DFT results

HISS run on α-quartz SiO2 [P3221], Ge on Si's site, net spin 0 μB at charge 0 and 1 μB at charge -1 (remark: the same atoms are lower as another defect; one vibration describes it poorly; from an extrapolated curve; such values missed their lab check) finished: Huang–Rhys factor on the q = -1 potential energy surface, starting from the q = 0 structure = 79
transition-state theory on r2SCAN+rVV10 run on hydroxylated m-ZrO2(-111) with 4.5 bridging OH/nm², reaction O-H* + Hf(NMe2)4 → O-Hf(NMe2)3* + HNMe2 (Hf(NMe2)4 = tetrakis(dimethylamido)hafnium) at a full inhibitor layer of aniline (bound by aniline + OH* → C6H6N* + H2O; 2.3 per nm²), less one molecule per cell,, lateral cell area 1.33 nm², under 10 Pa of gas (remark: not checked against measurements; other bonds change too; with estimated vibrations) finished: base-10 logarithm of the per-site net rate in s⁻¹ at 150 °C, assuming no competing reactions = 4.1, base-10 logarithm of the per-site net rate in s⁻¹ at 250 °C, assuming no competing reactions = 4.1, base-10 logarithm of the per-site net rate in s⁻¹ at 350 °C, assuming no competing reactions = 4.0
r2SCAN on HSE06 geometries run on monoclinic HfO2 [P21/c], Al on Hf's site next to interstitial F, charge -1, spin 1/2, about C1 symmetry, nucleus: O with 1 O at 2.07 Å, 3 Hf at 2.19 to 2.24 Å and 1 F at 2.36 Å, part of the defect and with the most spin (remark: this charge is never the stable one; in a test radical the isotropic part was over 25% off the all-electron value) finished: a_iso(¹⁷O) = -88.4 MHz, A_dip(¹⁷O) (A∥ = A_iso + 2A_dip) = -94.4 MHz
HSE06 hybrid DFT run on Ti on Mo's site beside O on S's site in free-standing monolayer 2H-MoS2 (remark: such sites, shapes and spins missed their lab check) finished: Q_B(O) at q = -2 = -1.13 e
PBEsol ΔSCF on r2SCAN+rVV10 geometries run on bare (110)-oriented molybdenum surface, Cl atom (bonded to 3 Mo of the surface) of reacted ClF3 (split into Cl (on Mo) and 3 × F (on Mo)), coverage = 0.89/nm2 (remark: its lab check passed, but had no case like this; other products may be lower) finished: Cl 2p3/2 core-level binding energy relative to E_F (calibrated against one experimental peak) = 199.46 eV
GGA-PBEsol run on hcp Ru(0001) / D022 Al3Ti(112) junction, stacking from bottom to top, 13:3 coincidence cell, strain ≤ 2%, close-packed rows rotated by 21° from one crystal to the next (remark: the same calculation in r2SCAN missed its lab check; an idealized interface) finished: adhesion work of Al3Ti atop Ru = 4.32 J m⁻²
r2SCAN ΔSCF on r2SCAN+rVV10 geometries run on bare (110)-oriented tungsten surface, surface W atom (bonded to H and 10 W; level with the adsorbate-free surface's top heavy atom; one of 2 alike) beside reacted NH2 (split into NH (on W) and H (on W)), coverage = 0.88/nm2 (remark: its lab check passed, but had no case like this; other products may be lower) finished: W 4f7/2 core-level binding energy relative to E_F (calibrated against one experimental peak) = 31.23 eV, ΔBE(W 4f7/2) vs. the substrate peak = -0.16 eV, initial-state contribution to the substrate-referenced tungsten 4f7/2 binding-energy shift = 0.01 eV, core-hole screening contribution to the W 4f7/2 BE shift relative to the substrate signal = -0.17 eV
r2SCAN + Boltzmann transport run on Si-terminated B20 RhSi(110) with a flat, clean surface, cut with its top layer 0.61 Å above the next (Rh/Si) layer, primitive surface cell (remark: this method missed its lab check on pure metals; leaves out conduction by topological surface states) finished: non-specularity 1 − p of electron scattering (0 if specular) = 0.146, excess resistivity × film thickness per surface, thick-film limit, mean over current directions = 21.10 μΩ cm nm, Δρ·d per surface, thick-film limit, I ∥ [001] = 19.94 μΩ cm nm, Δρ·d per surface, thick-film limit, I ∥ [1-10] = 22.27 μΩ cm nm, surface diffuseness 1 − p of the unrelaxed structure (0 = fully specular) = 0.140, slope of film resistivity versus inverse thickness per surface, thick-film limit, if surface scattering were fully diffuse = 144.08 μΩ cm nm
r2SCAN meta-GGA run on Y-doped rocksalt Al0.75Sc0.25N with 12.5% of the cation sites substituted, zero external stress, random alloy modelled by one Al30Sc12Y6N48 SQS (remark: the same calculation in HSE06 missed its lab check) finished: calculated bandgap (counting any defect levels) = 1.45 eV
RPBE on rescaled PBEsol geometries run on Co [P63/mmc], unsupported (10-10) film with a thickness of 0.43 nm, made, 4-atomic-layer slab, Co termination on both sides, each cut 0.71 Å above the adjacent layer, 300 K, current ∥ [0001] (remark: not checked against measurements) finished: ballistic conductance per unit width at E − E_F = -0.2 eV = 5.78 G₀/nm, ballistic conductance per unit width at E − E_F = -0.1 eV = 5.76 G₀/nm, ballistic conductance per unit width at E − E_F = +0.1 eV = 7.57 G₀/nm, ballistic conductance per unit width at E − E_F = +0.2 eV = 7.84 G₀/nm
r2SCAN+rVV10 run on amorphous Al2O3 film surface with an areal OH density of 7.2/nm², reaction B2H6 → B2H6* (in which its B-H bond parts), lateral cell area: 1.11 nm² (remark: this method missed its lab check on barriers; includes a surface proton's move; one patch of a glass that a learned potential made; the slab has a lower form) finished: activation barrier relative to the adsorbed state = 0.44 eV
optB88-vdW//rev-vdW-DF2 run on SiH3CH3(ads) → SiH2CH3(ads) + H(ads) on the Cu(111) surface (remark: not checked against measurements) finished: ΔE_rxn (species adsorbed separately) = -0.35 eV
GGA-PBEsol run on a 5-atom Au cluster on Rh(111), lowest heaped or upright form finished: shortest Au-Au distance in the cluster = 2.72 Å, d_min to surface Rh = 2.66 Å, sum of the Bader charges of the cluster atoms = -0.47 e, net spin magnetization of the cluster by Hirshfeld partitioning = 0.0 μ_B, adhesion energy of the cluster to the support, without cluster relaxation energy (positive = attractive) = 9.21 eV
ωB97M-V//ωB97X-D3(BJ) run on Cl⁻ + AlCl2(NH3) dissociation channel of isolated AlCl3(NH3)⁻ (remark: not checked against measurements) finished: D(0 K) = 2.09 eV
r2SCAN+rVV10 run on Si28B6P4O75 model of BPSG with three B and two P for every 14 Si, one Kr atom, lowest-energy site in one cell, centered 3.06 Å from the nearest atom of the pristine glass, shortest contact Kr–O 3.18 Å (remark: not checked against measurements; the glass is a bond-switching model) finished: incorporation energy relative to the isolated gas species (negative if bound) = -0.27 eV, zero-point vibrational energy (ZPVE) correction to the solution energy = 0.01 eV
GGA-PBEsol run on H/4H-SiC(0001) (1 ML, Si on-top sites), band of the Si-H stretch of SiH bonded to three C (the higher in wavenumber of 2 such; 2 modes per cell) at the reacting site after the step Si-H* + HfCl4 → Si-HfCl3* + HCl, lateral cell size 1.0 nm² (remark: not checked against measurements; the product may have lower forms) finished: out-of-plane IR intensity per cell = 6.7 km/mol
r2SCAN meta-GGA run on Al [Fm-3m], unsupported (110) film with a thickness of 1.13 nm, made, 8 ML thick (remark: not checked against measurements) finished: excess energy with respect to bulk at 0 K = 0.194 eV/atom, excess energy normalized by the nominal surface area at 0 K = 1.11 J m⁻²
r2SCAN + Boltzmann transport with a constant relaxation time run on ScIr3B4 [P63/m], r2SCAN structure (remark: this method missed its lab check on Hall coefficients for a constant mean free path) finished: ordinary R_H (B ∥ a, B → 0, 295 K) = 48.3 ×10⁻¹⁰ m³/C, ordinary weak-field Hall coefficient at 295 K with the field along the c axis (negative for electron-like carriers) = 19.0 ×10⁻¹⁰ m³/C, ordinary R_H at 295 K (low-field limit, directional average, negative if electron-like) = 38.5 ×10⁻¹⁰ m³/C
r2SCAN+rVV10 on rescaled rev-vdW-DF2 geometries run on As substituting for one Si atom at a depth of 0.4 Å in Si-terminated TaSi2(10-12) (remark: the same calculation in rev-vdW-DF2 missed its lab check on pure metals) finished: E_subst for As replacing Si, with μ(As) = E(AsH3, gas) − (3/2)E(H2, gas) and μ(Si) = E(solid Si) per atom = -1.51 eV, energy change on moving the impurity to this site from an equivalent site 4.2 Å below the surface = -1.34 eV
r2SCAN+rVV10 run on free-standing wurtzite (P6_3mc) GaN(11-20) slab with 10 cation layers, H2O coverage of 3 per 29 Å² on each side (remark: not checked against measurements; some molecules are loosely bound and turn easily; sensitive to the arrangement of H) finished: effective CN in cation plane 1, counted from the surface of higher vacuum energy = 3.9, effective CN in cation plane 2, counted from the surface of higher vacuum energy = 4.0, effective CN in cation plane 3, counted from the surface of higher vacuum energy = 4.0, effective CN in cation plane 4, counted from the surface of higher vacuum energy = 4.0, effective CN in cation plane 5, counted from the surface of higher vacuum energy = 4.0, effective CN in cation plane 6, counted from the surface of higher vacuum energy = 4.0
B2GP-PLYP-D3(BJ)//ωB97X-D3(BJ) run on electron-induced ionization and fragmentation of an isolated GeH2F molecule into a weakly bound GeH2⁺ complex and atomic fluorine (2 outgoing electrons) (remark: not checked against measurements) finished: minimum energy thermochemically required for the reaction at 0 K = 12.98 eV
HSE06 on r2SCAN+rVV10 geometries run on a 4-layer stack of InSe in AbbA BccB CbbC AccA stacking, sites lettered from the bottom, anions in capitals (remark: not checked against measurements) finished: calculated bandgap = 1.52 eV
DFT-LDA run on wurtzite AlN containing 8.33 at.% yttrium relative to total cations, (0001) epitaxial film, -1% biaxial strain, alloy modeled by one Al44Y4N48 SQS (remark: the same calculation in r2SCAN+rVV10 missed its lab check) finished: ε_∞ perpendicular to c = 4.75, ε_zz^∞ (z ∥ c) = 4.95
GGA-PBEsol run on 3-atom Cu nanocluster on adsorbate-free beta-Mo2N(001), lowest-energy flat-lying configuration finished: shortest Cu-Cu distance in the cluster = 2.47 Å, d_min to surface N = 2.00 Å, sum of the Bader charges of the cluster atoms = -0.49 e, net spin magnetization of the cluster by Hirshfeld partitioning = 0.0 μ_B, adhesion energy of the cluster to the support, without cluster relaxation energy (positive = attractive) = 7.31 eV
HSE06 on r2SCAN geometries run on amorphous In-Ga-Zn oxide (In:Ga:Zn = 1:2:1), Zn atom (bonded to 4 O; 3.25 Å from the defect) at interstitial H (charge -1; as a hydroxyl; nearest metals Ga at 2.5 Å, Ga at 2.6 Å, Zn at 2.6 Å, In at 2.8 Å and Ga at 2.8 Å) (remark: such values missed their lab check; a learned potential made the glass; it may ionize in a larger cell; metals trap two of the electrons, and in HSE06 such forms are almost never as stable as charge +1) finished: ⁶⁷Zn NMR quadrupolar coupling parameter C_Q = 25.9 MHz
r2SCAN ΔSCF on HSE06 geometries run on SiO2 on the polar faces of GaN, Ga atom (bonded to 1 H at 1.82 Å and 4 N at 1.97 to 2.02 Å; bonded to the added H; 5.8 Å into the GaN from the interface at the Ga face (0001) of GaN) at interstitial H (charge -1; 5.2 Å into the GaN from the interface at the Ga face (0001) of GaN) in a stack (remark: atoms' shifts narrowly missed their lab check; one small model of the interface) finished: Ga 2p binding energy shift with respect to the same atom without the defect = -0.70 eV
DFT-LDA run on vacancy-compensated Ca-doped Pca2₁ HfO2, Ca on 3.12% of cation sites and vacancies on 1.56% of O sites, ε = -2% (biaxial), (001) film, Hf31CaO63 SQS supercell, uniform P reversal, oxygen moving across the cation planes via a Pbcm structure (remark: the same calculation in r2SCAN+rVV10 missed its lab check; real films switch at far lower fields) finished: E_c,int from the path's maximum slope, forward direction = 23.6 MV/cm, E_c (intrinsic, max. path slope, backward) = 22.4 MV/cm
ωB97M-V without VV10//ωB97X-D3(BJ) run on gaseous Rh(C5Me5)(CO)2, name: dicarbonyl(pentamethylcyclopentadienyl)rhodium finished: dipole moment = 3.54 D
r2SCAN meta-GGA run on amorphous In-Zn oxide (In:Zn = 1:3), O atom (bonded to 1 In and 3 Zn; 3.61 Å from the defect) at interstitial H (charge -1; as a hydroxyl; nearest metals Zn at 2.6 Å, In at 2.7 Å, In at 2.8 Å, Zn at 2.9 Å and Zn at 2.9 Å) (remark: not checked against measurements; a learned potential made the glass; it may ionize in a larger cell; metals trap two of the electrons, and in HSE06 such forms are almost never as stable as charge +1; without the cell's charged background, about 0.2 eV higher per unit of positive charge; with the core hole its sign may differ) finished: initial-state contribution to the O 1s binding energy shift from the average over O atoms in the defect-free film = -0.63 eV, O 1s BE shift (initial state only, same atom, defective minus pristine) = -0.10 eV
r2SCAN with half a core hole run on amorphous In-Ga-Zn oxide (In:Ga:Zn = 10:1:1), O atom (of a hydroxyl; neighbours In at 2.11 Å (which has 6 O), In at 2.13 Å (6 O); H at 0.973 Å; 0.97 Å from the defect) at interstitial H (charge +1; as a hydroxyl; nearest metals In at 2.6 Å, In at 2.6 Å, Ga at 2.7 Å, In at 3.1 Å and Zn at 3.2 Å), 1 eV broadening, energy scale calibrated to ZnO's measured peak (remark: not checked against measurements; a learned potential made the glass) finished: O K-edge σ_abs at peak 1 of 2 = 1.11 Mb, X-ray absorption cross-section σ at the 2nd of 2 O K-edge peaks = 0.55 Mb
ωB97M-V without VV10//ωB97X-D3(BJ) run on gaseous Cr(CO)4, name: tetracarbonylchromium (remark: not checked against measurements) finished: static isotropic electronic polarizability α_iso = 14.4 Å^3
DFT-LDA run on polar orthorhombic (Pca21) Hf0.5Zr0.5O2 with Sc on 6.25% of the cation sites and Ta on 6.25% of the cation sites, stress-free, one quasi-random Hf14Zr14Sc2Ta2O64 cell (remark: not checked against measurements) finished: Hill bulk modulus, B_H = 229 GPa, G_VRH = 114 GPa